HSE06 run on monoclinic HfO2 in P21/c, Si on Hf's site next to Ti on Hf's site, charge +1, spin 1/2, about C1 symmetry, nucleus: Ti with 6 O at 1.81 to 2.28 Å, part of the defect, 3.16 Å from the atom with the most spin (remark: transition-metal guests' couplings missed their lab check; a lower, rearranged state exists) finished: smallest-magnitude principal value of the ⁴⁷Ti hyperfine tensor = -0.01 MHz, principal value of A(⁴⁷Ti) with the second-largest magnitude = 0.26 MHz, ⁴⁷Ti principal hyperfine coupling constant (largest in magnitude) = 0.27 MHz, core-polarization contribution to the ⁴⁷Ti isotropic hyperfine coupling = -0.03 MHz